Calculated properties

HgRb₂Te₂ (C2/m, No. 12)
functional: r²SCAN+rVV10
theoretical density: 4.63 g/cm³
ΔE vs. competing phases: 54 meV atom⁻¹
E_coh: 2.33 eV per atom